PBEsol+DMFT run on tetragonal CuSrO2, under 2 GPa finished: largest lasting moment of a d shell in the paramagnet = 0.170 μB, largest instantaneous moment of a d shell = 0.754 μB, mass enhancement of the quasiparticles = 1.643
PBEsol+DMFT run on MoV2Se6 (space group P-6m2), uniaxial strain ε = -1% along [11-20] finished: largest lasting moment of a d shell in the paramagnet = 0.581 μB, largest instantaneous moment of a d shell = 1.864 μB, mass enhancement of the quasiparticles = 1.616
PBEsol+DMFT run on Co2Ge (space group Pnma), +0.8% uniaxial strain along [010] finished: largest lasting moment of a d shell in the paramagnet = 0.347 μB, largest instantaneous moment of a d shell = 1.437 μB, mass enhancement of the quasiparticles = 1.662
PBEsol+DMFT run on Ni3CoFe3Mn (space group Imm2) finished: largest lasting moment of a d shell in the paramagnet = 2.469 μB, largest instantaneous moment of a d shell = 2.983 μB